Computed values

Q: What does rev-vdW-DF2 give for Mn(CO)5I in the solid state (molecular crystal, space group Cmcm, 2 formula units per primitive cell)?
A: The d<sub>avg</sub>(Mn–I) is 2.717 Å, the d<sub>avg</sub>(Mn–C) is 1.844 Å, the intermolecular d<sub>min</sub>(O···O) is 2.96 Å, the intermolecular d<sub>min</sub>(O···C) is 3.24 Å, the intermolecular d<sub>min</sub>(I···C) is 3.84 Å and the intermolecular d<sub>min</sub>(Mn···O) is 4.35 Å.